With r²SCAN ΔSCF on r²SCAN+rVV10 geometries, we obtain for a Ti atom (in C8H19O3Ti; bonded to 3 O, and to 2 O of the surface) of the adsorbed product of the step O-Ti(OtBu)3* + H2O → O-Ti(OH)(OtBu)2* + tBuOH (earlier: Ti(OtBu)4 binds at O-H and loses OtBu as tBuOH) on hydroxylated anatase TiO2(001), with 4.7 terminal OH per nm² (coverage 0.78 per nm²) (remark: not checked against measurements; the real surface's full reconstruction is left out; the product may have lower forms; less sure for a transition metal in a compound) a core-level Ti 2p3/2 binding-energy shift (relative to Ti bonded to 4 O in gaseous Ti(OtBu)4) of 0.76 eV, an initial-state part of the Ti 2p3/2 shift (relative to Ti bonded to 4 O in gaseous Ti(OtBu)4) of 1.81 eV and a final-state (screening) part of the Ti 2p3/2 shift (relative to Ti bonded to 4 O in gaseous Ti(OtBu)4) of -1.05 eV.